Computed values

As$_{3}$GeV$_{12}$ (Fm$\bar{3}$)
functional: LDA
remark: doubtful: it includes the strain energy of another functional's geometry
formation energy from the elements: -0.5 eV/atom

AuIn$_{8}$Pd$_{6}$ (R$\bar{3}$)
functional: HSE06
remark: doubtful: it includes the strain energy of another functional's geometry
formation energy from the elements: -0.6 eV/atom

CdTe$_{3}$Zn$_{2}$ (Imm2)
functional: LDA
remark: doubtful: it includes the strain energy of another functional's geometry
formation energy from the elements: -0.4 eV/atom

BaCaP$_{2}$Sn (Cmc2$_{1}$)
functional: MACE-MPA-0 (machine-learned potential)
formation energy from the elements: -0.8 eV/atom

Au$_{8}$Sn (I4/mmm)
functional: MS-B86bl
formation energy from the elements: 0.0 eV/atom

Cu$_{2}$GaNiSc$_{4}$ (R$\bar{3}$m)
functional: HSE06
remark: doubtful: it includes the strain energy of another functional's geometry
formation energy from the elements: -0.5 eV/atom

ordered Cd$_{0.2}$Zn$_{0.8}$S$_{0.4}$Te$_{0.6}$ (R3m)
functional: MS1
remark: doubtful: it includes the strain energy of another functional's geometry
formation energy from the elements: -0.5 eV/atom

AgIn$_{4}$Mg$_{5}$ (P4/mmm)
functional: r²SCAN+SOC
formation energy from the elements: -0.1 eV/atom

S$_{2}$Sb (C2/m)
functional: rVV10
formation energy from the elements: -0.3 eV/atom

SrPt4Sb4P2 (Cc)
functional: TPSS
remark: doubtful: it includes the strain energy of another functional's geometry
formation energy from the elements: -0.6 eV/atom

CaGa$_{4}$ (I4/mmm)
functional: r2SCAN
formation energy from the elements: -0.4 eV/atom

ordered Sr$_{0.5}$Ca$_{0.5}$ZnO$_{2}$ (Pmn2$_{1}$)
functional: MACE-MPA-0 (machine-learned potential)
formation energy from the elements: -2.2 eV/atom

MgHgZn2Se4 (I-4)
functional: PET-MAD-S 1.6+D3(BJ) (machine-learned potential)
formation energy from the elements: -0.8 eV/atom

Fe3Pd2 (P4/mmm)
functional: SCAN
remark: doubtful: it includes the strain energy of another functional's geometry
formation energy from the elements: -0.2 eV/atom

ordered Sn$_{0.5}$Ge$_{0.5}$S$_{0.5}$Se$_{0.5}$ (P2$_{1}$/m), 2D sheet, 1 monolayer
functional: r²SCAN+rVV10
formation energy from the elements: -0.3 eV/atom

InGa3P3Sb (P3m1)
functional: r²SCAN+rVV10+SOC
remark: doubtful: it includes the strain energy of another functional's geometry
formation energy from the elements: -0.3 eV/atom

MgAgInSeS2 (Cm)
functional: LDA
remark: doubtful: it includes the strain energy of another functional's geometry
formation energy from the elements: -0.7 eV/atom

Ag4AlGa3Te8 (P1)
functional: r2SCAN
formation energy from the elements: -0.3 eV/atom

Mg4Ga2BiSbN8 (Pm)
functional: WC
remark: doubtful: it includes the strain energy of another functional's geometry
formation energy from the elements: -0.3 eV/atom

BCo$_{2}$Fe (Pnma)
functional: MACE-MPA-0 (machine-learned potential)
formation energy from the elements: -0.2 eV/atom

Ti3Zn2N (P4132)
functional: PBEsol
formation energy from the elements: -0.8 eV/atom

NbO$_{4}$V (Cmm2)
functional: PBEsol
formation energy from the elements: -2.5 eV/atom

TiVW (P4/nmm)
functional: HSE06
remark: doubtful: it includes the strain energy of another functional's geometry
formation energy from the elements: 0.0 eV/atom

GeRhTa (Pnma)
functional: r2SCAN
formation energy from the elements: -0.6 eV/atom

CoH$_{6}$LaSr (F$\bar{4}$3m)
functional: LDA
remark: doubtful: it includes the strain energy of another functional's geometry
formation energy from the elements: -0.7 eV/atom

LaO$_{6}$RuSb (P312)
functional: r²SCAN+D3(BJ)
remark: doubtful: it includes the strain energy of another functional's geometry
formation energy from the elements: -2.1 eV/atom

ordered Mo$_{1.5}$W$_{1.5}$Si (R32)
functional: AM05
formation energy from the elements: -0.3 eV/atom

MgZn3SeTe3 (Pmm2)
functional: GAM
formation energy from the elements: -0.4 eV/atom

LaAu3Ge (Cm)
functional: HSE06
remark: doubtful: it includes the strain energy of another functional's geometry
formation energy from the elements: -0.6 eV/atom

Mg2Pb3Se3Te2 (Imm2)
functional: SCAN+rVV10
remark: doubtful: it includes the strain energy of another functional's geometry
formation energy from the elements: -0.7 eV/atom

Mo$_{4}$S$_{8}$Se$_{2}$Ti (Cm), 2D sheet, 1 monolayer
functional: rVV10
formation energy from the elements: -0.8 eV/atom

As$_{7}$BiSe$_{12}$ (Pm)
functional: PBEsol
formation energy from the elements: -0.1 eV/atom